Computed values

| compound | case | theory | remark | Al 2p3/2 chemical shift referenced to the substrate's own Al 2p3/2 line [eV] |
|---|---|---|---|---|
| clean α-Al2O3(0001) slab | surface Al atom (bonded to 3 O, and to N of the adsorbate; 0.3 Å above the adsorbate-free surface's top heavy atom; one of 3 alike) beside intact adsorbed Hf(NEtMe)4, surface concentration Γ = 0.73 nm⁻² | HSE06 ΔSCF on r2SCAN+rVV10 geometries | its lab check passed, but had no case like this | -0.64 |